Calculated properties

## monoclinic CuTaO3 (C2/m, #12)
r2SCANh results
net moment: 0.0 μB per atom

## Sr2ZnO2Cl2 (I4/mmm)
r²SCAN results
net moment: 0.0 μB per atom